DFT results

We ran transition-state theory on r2SCAN+rVV10 on an individual In adatom at the Cu(111) B-step with triangular microfacets (remark: this method missed its lab check on barriers) and found that its rate per path of descending the step by a hop (25 °C) is 5.6e+06 s⁻¹, its rate per path of descending the step by a hop (100 °C) is 6.2e+07 s⁻¹, its rate per path of descending the step by a hop (250 °C) is 9.6e+08 s⁻¹ and its rate per path of descending the step by a hop (400 °C) is 4.4e+09 s⁻¹.